GW (G0W0@r²SCAN) gives a neutral W-on-Mo antisite (site 1 of 2) in WMoS2Te2 (Pm) (24-atom cell) a theoretical maximum gap around the Fermi energy of 1.022 eV and a theoretical E_gap (HOMO-LUMO) of 1.022 eV.

When PtS (tetragonal, B17, P42/mmc) is measured, the band gap is 0.64 eV (polycrystal, thermal gap, p-type). HSE06 gives molybdenum at the platinum position in cooperite (platinum(II) sulfide) (1 in 16) (remark: doubtful: the cell's symmetry or starting geometry may have kept it from a lower structure) a theoretical maximum gap around the Fermi energy of 0.423 eV, a theoretical E_gap (HOMO-LUMO) of 0.423 eV, a net spin magnetisation per cell of 0.000 Bohr magnetons and a largest local magnetic moment (spin contribution) of 0.002 Bohr magnetons.